First-principles data

We ran harmonic transition-state theory on r²SCAN+rVV10//rev-vdW-DF2 on the reaction Zn(N(CH3)2)(C2H5)* → Zn(C2H5)* + N(CH3)2* on Mo(110) (remark: the same calculation in rev-vdW-DF2 missed its lab check on barriers; only an estimate, as no saddle converged) and found that its lg(k_fwd/s⁻¹) at 200 °C is 10.7, its lg(k_fwd/s⁻¹) at 300 °C is 10.9, its lg(k_fwd/s⁻¹) at 400 °C is 11.1, its log10 of the site-normalized backward rate constant in s⁻¹ at unit coverages, 300 °C is 7.1 and its log10 of the reactive sticking coefficient at 300 °C is 0.0.

We ran harmonic transition-state theory on r²SCAN+rVV10//rev-vdW-DF2 on the reaction CH2COH* → CHCOH* + H* on Rh(111) (remark: the same calculation in rev-vdW-DF2 missed its lab check on barriers; the slab's lower magnetic state isn't used) and found that its lg(k_fwd/s⁻¹) at 200 °C is 12.1, its lg(k_fwd/s⁻¹) at 300 °C is 12.3, its lg(k_fwd/s⁻¹) at 400 °C is 12.4 and its log10 of the site-normalized backward rate constant in s⁻¹ at unit coverages, 300 °C is 6.9.

We ran harmonic transition-state theory on RPBE//rev-vdW-DF2 on the reaction CH3CHC(O)CHCHCHC* + O* → CH3CHC(O)CCHCHC* + OH* on Ir(111) and found that its 200 °C forward rate constant per site at unit coverages, log10(k/s⁻¹) is 2.5, its 300 °C forward rate constant per site at unit coverages, log10(k/s⁻¹) is 4.4, its 400 °C forward rate constant per site at unit coverages, log10(k/s⁻¹) is 5.7 and its log10 of the site-normalized backward rate constant in s⁻¹ at unit coverages, 300 °C is 6.5.

We ran harmonic transition-state theory on r²SCAN+rVV10//rev-vdW-DF2 on the bond scission of adsorbed CH₃C(N)NC(CH₂)O that gives CH₃C(N)NCCH₂* and O* on copper (111) (remark: the same calculation in rev-vdW-DF2 missed its lab check on barriers) and found that its lg(k_fwd/s⁻¹) at 200 °C is -2.0, its lg(k_fwd/s⁻¹) at 300 °C is 0.7, its lg(k_fwd/s⁻¹) at 400 °C is 2.6 and its log10 of the site-normalized backward rate constant in s⁻¹ at unit coverages, 300 °C is 8.6.

When the reaction CH4* → CH3* + H* on Al-terminated θ-CuAl2(001) is calculated with harmonic transition-state theory on rev-vdW-DF2 (remark: this method missed its lab check on barriers), the lg(k_fwd/s⁻¹) at 200 °C is -3.2, the lg(k_fwd/s⁻¹) at 300 °C is -0.9, the lg(k_fwd/s⁻¹) at 400 °C is 0.8, the log10 of the site-normalized backward rate constant in s⁻¹ at unit coverages, 300 °C is 2.1 and the log10 of the reactive sticking coefficient at 300 °C is -12.2.

When the reaction CpH* → (Cp)* + H* on Mo/N-terminated β-Mo2N(001) is calculated with harmonic transition-state theory on r²SCAN+rVV10//rev-vdW-DF2 (remark: the same calculation in rev-vdW-DF2 missed its lab check on barriers), the lg(k_fwd/s⁻¹) at 200 °C is 1.7, the lg(k_fwd/s⁻¹) at 300 °C is 3.8, the lg(k_fwd/s⁻¹) at 400 °C is 5.4, the log10 of the site-normalized backward rate constant in s⁻¹ at unit coverages, 300 °C is 3.2 and the log10 of the reactive sticking coefficient at 300 °C is 0.0.

When the reaction AlH2* → AlH* + H* on W(110) is calculated with harmonic transition-state theory on rev-vdW-DF2 (remark: this method missed its lab check on barriers), the lg(k_fwd/s⁻¹) at 200 °C is 12.6, the lg(k_fwd/s⁻¹) at 300 °C is 12.7, the lg(k_fwd/s⁻¹) at 400 °C is 12.8 and the log10 of the site-normalized backward rate constant in s⁻¹ at unit coverages, 300 °C is 11.3.

We ran harmonic transition-state theory on optB88-vdW//rev-vdW-DF2 on the reaction Al(hfac)(CH3)* → Al(CH3)* + hfac* on Ru(0001) (hfac: hexafluoroacetylacetonate) (remark: the same calculation in rev-vdW-DF2 missed its lab check on barriers) and found that its lg(k_fwd/s⁻¹) at 200 °C is 0.4, its lg(k_fwd/s⁻¹) at 300 °C is 2.7, its lg(k_fwd/s⁻¹) at 400 °C is 4.3 and its log10 of the site-normalized backward rate constant in s⁻¹ at unit coverages, 300 °C is 11.2.